Simulation summary

Nitrogen in an interstitial position (N_i) in ordered Hf0.5Zr0.5O2 in Pc (polar orthorhombic phase, Hf and Zr in alternate (001) planes, charge -1, at a 3-fold site of O, C1 symmetry) was studied in RPBE at r2SCAN's lattice, where its bond length N-O (at the defect) equals 1.477 Å.

Within r2SCAN, the nitrogen-niobium pair (N_i–Nb_Hf) in m-HfO2 (charge 0, at a 3-fold site of O, C1 symmetry) (remark: the structure may be metastable in r2SCAN) is found to have a bond length N-O (at the defect) of 1.468 Å and a net spin moment of 0 μB.

An N atom (bonded to O of the surface) of reacted NF3 (split into NO (with O from the slab, with no bond to the surface) and 3 × F (on Al)) on bare, unpassivated (0001) surface of the α polymorph of Al2O3 (coverage 0.73 per nm²) was studied in r2SCAN+rVV10 (remark: other products may be lower), where its bond length N-O (to the surface) equals 1.09 Å and its height above the adsorbate-free surface's top heavy atom equals 2.0 Å.

A nitrogen-for-oxygen substitution (NO) in bixbyite In2O3 (charge +2, C1 symmetry) was studied in RPBE at r2SCAN's lattice, where its bond length N-O (at the defect) equals 1.415 Å.